Task: estimate the PBE result for F at the O position in a sheet of SnO (doped with 12.5% fluorine).
Answer: thickness t measured between outermost atomic centres 2.450 Å, mean dopant–neighbour distance over the 4 closest atoms 2.413 Å and relative variation of the area per atom -0.005 %

Q: What does LDA give for a (110) thin film of ScVSi4 (thickness t ≈ 8 Å (ordered-cell indices), Y substitution at the outermost Sc sites) (remark: doubtful: the cells may differ in a second way, such as a distortion that only some of them made, so their differences needn't come from the stated change)?
A: The magnetization M is 0.00 μ_B/atom.

Q: What does r2SCAN give for the monoclinic NbTe2 (010) surface (space group C2/m) (thickness t = 7.3 Å)?
A: The work function φ is 4.99 eV.

Task: estimate the PBE result for the ilmenite-type MgSnO3 (0001) surface (thickness t = 13.9 Å).
Answer: electron affinity (EA) 2.78 eV

Task: estimate the PET-OMat-S (machine-learned potential) result for the C54 TiGe2 (010) surface (space group Fddd) (thickness t = 6.4 Å).
Answer: surface energy γ 1.22 J m⁻²

Task: estimate the PBEsol+D3(BJ) result for MgZnO2 (space group P3m1).
Answer: calculated bandgap 1.88 eV
In the lab, Mg0.5Zn0.5O (alloy) shows a band gap of 4.5 eV (film).

Q: What does PBE give for hexagonal NiMoP2 (space group P63/mmc)?
A: The unit-cell edge length a is 3.348 Å and the c-axis length is 11.18 Å.

Q: What does LDA give for the alpha-ScHO2 (010) surface (thickness t = 8.1 Å)?
A: The electron affinity (EA) is 2.12 eV.

Q: What does PBE give for the wurtzite Si0.5Ge0.5 (11-20) surface (3.9 Å layer with hydrogen surface passivation)?
A: The E_vac − E_VBM is 5.53 eV.

Q: What does PBE give for the orthorhombic ordered In0.5Ga0.5As0.5Sb0.5 (010) surface (space group Pmm2) (thickness t = 11.0 Å)?
A: The avg. NN distance rNN is 2.635 Å, the slab thickness d between the centres of the outermost atoms is 9.746 Å and the smallest interatomic separation is 2.507 Å.

Task: estimate the HSE06 result for the (10-10) surface of wurtzite AlN (space group P63mc) (8.1 Å film).
Answer: E_vac − E_VBM 6.44 eV
As measured, AlN (P63mc) has an ionisation energy of 9.5 eV (air-exposed epitaxial film, unchanged after sputter and anneal, synchrotron ARUPS).

Q: What does PBEsol give for rhombohedral AgAsO3 (space group R-3c)?
A: The formation energy per atom is -0.63 eV per atom.

Q: What does PBEsol give for the neutral Li vacancy (next to 4 Au and 4 Li) in cubic Li3Au (space group Fm-3m) (32-atom supercell)?
A: The density of states N(E) averaged over approximately EF ± 0.4 eV is 0.318 states/eV per atom.

Task: estimate the PBEsol result for TiSiGe (space group Fdd2).
Answer: unit-cell edge length a 4.879 Å, length of lattice vector b 8.614 Å, c-axis length 8.360 Å, theoretical density 5.619 g/cm^3, avg. NN distance rNN 2.568 Å and smallest interatomic separation 2.567 Å

Q: What does LDA give for the (100) surface of CsInSe3 (space group P21/c) (8.0 Å film)?
A: The electron affinity (EA) is 3.23 eV.

Task: estimate the PW91 result for the neutral Cs vacancy (site 2 of 3) in orthorhombic ordered CsCl0.6Br0.4 (space group Cmmm) (30-atom supercell, elemental reference states) (remark: doubtful: it includes the strain energy of another functional's geometry).
Answer: energy of formation 4.31 eV

Task: estimate the r2SCAN result for tetragonal ReMoO6 (space group P4mm).
Answer: density of states N(E) averaged over approximately EF ± 0.4 eV 0.173 states/eV per atom

Task: estimate the optB86b-vdW result for Br at the Se position (site 1 of 2) in rhombohedral ordered MgS0.5Se0.5 (space group R3m) (substitution level 1/8).
Answer: calculated largest eigenvalue gap in the neighborhood of the Fermi level 2.462 eV and calculated electronic gap between occupied and empty levels 0.000 eV

Task: estimate the r2SCAN result for the orthorhombic Ni2InSb (100) surface (space group Pmn21) (thickness t = 5.7 Å).
Answer: work function φ 4.62 eV

Q: What does PBEsol give for the orthorhombic CsYHgSe3 (110) surface (space group Cmcm) (thickness t = 8.1 Å)?
A: The electron affinity (EA) is 3.07 eV.

Task: estimate the PBE result for a neutral W vacancy in WMoSe4 (space group P-6m2) (24-atom cell) (remark: doubtful: the moment doesn't fit the electron count, so bands are partly filled on this k-mesh).
Answer: total spin magnetic moment of the cell 0.750 μ_B and largest atomic spin magnetic moment 0.136 μ_B

Q: What does PBE give for the trigonal TaWMo (11-20) surface (space group P3m1) (thickness t = 9.1 Å)?
A: The avg. NN distance rNN is 2.687 Å, the slab thickness d between the centres of the outermost atoms is 6.819 Å and the smallest interatomic separation is 2.658 Å.

Task: estimate the PBE result for the hexagonal TaSiC2 (10-10) surface (space group P63mc) (thickness t = 11.1 Å).
Answer: density of states N(E) averaged over approximately EF ± 0.2 eV 0.288 states/eV per atom

Q: What does PBE0 give for trigonal HfSnS4 (space group P3m1)?
A: The calculated largest eigenvalue gap in the neighborhood of the Fermi level is 2.594 eV and the calculated electronic gap between occupied and empty levels is 2.594 eV.

Task: estimate the PBE result for a 2D sheet of TiCl3.
Answer: E_vac − E_VBM 5.22 eV

Q: What does LDA give for a 2D sheet of orthorhombic ordered WS1.5Te0.5 (space group Pmn21) (2-layer) (remark: doubtful)?
A: The electron affinity (EA) is 3.57 eV.

Task: estimate the PBE result for the neutral Si vacancy in cubic Si4GeC3 (space group P-43m) (32-atom supercell, elemental reference states).
Answer: energy of formation 1.35 eV

Task: estimate the AM05 result for the (001) surface of Cu2NiSn (space group Cmcm) (6.5 Å film) (remark: doubtful).
Answer: density of states N(E) averaged over approximately EF ± 0.2 eV 0.578 states/eV per atom

Q: What does PBE+D4 give for a 2D sheet of SiS2?
A: The electron affinity (EA) is 3.85 eV.

Q: What does WC give for the orthorhombic W2Ag (001) surface (space group Fmmm) (thickness t = 13.9 Å) (remark: doubtful: it includes the strain energy of another functional's geometry)?
A: The surface energy γ is 4.03 J m⁻².

Task: estimate the PET-OMat-S (machine-learned potential) result for a neutral H interstitial in Li2TaNbO6 (space group R3) (40-atom cell, from the pure elements).
Answer: energy of formation 0.14 eV

Task: estimate the PBEsol result for orthorhombic Cu3Zn (space group Pmmm).
Answer: unit-cell edge length a 2.582 Å, length of lattice vector b 3.593 Å, c-axis length 5.105 Å, theoretical density 8.977 g/cm^3, avg. NN distance rNN 2.528 Å and smallest interatomic separation 2.508 Å